Calculated properties

We ran LDA on r²SCAN+rVV10 geometries on a t-ZrO2 (110) slab in vacuum (P42/nmc, 2 cation layers) (indexed in a 3.6 × 3.6 × 5.2 Å basis, double-sided H2O adsorption, 2 per side per 26 Å² cell) (remark: not checked against measurements; sensitive to the arrangement of H) and found that its vacuum-level difference ΔE_vac between the two sides (absolute value) is 0.01 eV.
When a polar o-phase (Pca21) HfO2 (110) film with 8 layers of metal ions and vacuum on both sides (c as the polar axis, uptake of 3 HF per surface in a 36 Å² cell) is calculated with r²SCAN+rVV10 (remark: not checked against measurements; sensitive to the arrangement of H), the vacuum-level difference ΔE_vac between the two sides (absolute value) is 0.00 eV and the Δ(E_vac − E_VBM) relative to the bare film (bulk VBM, mean of the two faces) is 1.66 eV.